Task: estimate the SG4 result for ScAuTe2 [R-3m].
Answer: near-Fermi-level density of states (DOS, window half-width ≈ 0.2 eV) 0.204 states/eV per atom and average Fermi velocity 4.029 10⁵ m/s

Task: estimate the r2SCAN result for Sc2Ti6N [Fm-3m] (+3% strain along [001], no Poisson relaxation).
Answer: near-Fermi-level density of states (DOS, window half-width ≈ 0.2 eV) 1.349 states/eV per atom, strain energy 5.197 meV/atom and axial stress under uniaxial loading (tensile positive) 3.011 GPa

Q: What does OFR2 give for MoPd7 [I4/mmm] (under biaxial strain of -2.25% in the (100) plane, other dimensions fixed)?
A: The near-Fermi-level density of states (DOS, window half-width ≈ 0.2 eV) is 0.877 states/eV per atom.

Task: estimate the r2SCAN result for CoIr3 [I4/mmm] (on the lattice of CoPt3).
Answer: near-Fermi-level density of states (DOS, window half-width ≈ 0.2 eV) 0.810 states/eV per atom, average Fermi velocity 4.492 10⁵ m/s, DOS spin polarization near EF -17.20 % and maximum site-projected spin moment 2.166 μ_B

Task: estimate the HSE06 result for Ba6AlSbP [P-6].
Answer: near-Fermi-level density of states (DOS, window half-width ≈ 0.2 eV) 0.563 states/eV per atom

Q: What does PBEsol give for UPb [P4/mmm]?
A: The near-Fermi-level density of states (DOS, window half-width ≈ 0.2 eV) is 2.592 states/eV per atom, the average Fermi velocity is 1.869 10⁵ m/s, the DOS spin polarization near EF is 60.32 % and the maximum site-projected spin moment is 2.588 μ_B.

Task: estimate the SCAN+rVV10 result for Sc2NbB6 [P6/mmm] (applied [11-20]–[1-100] shear of +3.6%).
Answer: near-Fermi-level density of states (DOS, window half-width ≈ 0.2 eV) 0.176 states/eV per atom, strain energy 10.23 meV/atom and shearing stress 9.606 GPa

Q: What does vdW-DF-cx give for MgSnSTe [Amm2]?
A: The near-Fermi-level density of states (DOS, window half-width ≈ 0.2 eV) is 0.030 states/eV per atom.